Calculated properties

Within r2SCAN+rVV10, monolayer SnGeSSe adopting the SnS structure, with Ge and Se located above Sn and S (in a form with the cell's two metals shifted opposite ways, on the polar form's lattice) (remark: not checked against measurements) is found to have an energy relative to the polar form of 146.38 meV per 4-atom cell.
Within DFT-r2SCAN, an SnS-type monolayer of Si2STe (Si and S above, Si and Te below) (zigzag-polarized form, at the polar phase's lattice) (remark: not checked against measurements; the gap closes away from the polar form, so it's sensitive to the k-mesh) is found to have an energy relative to the polar form of 855.06 meV per 4-atom cell.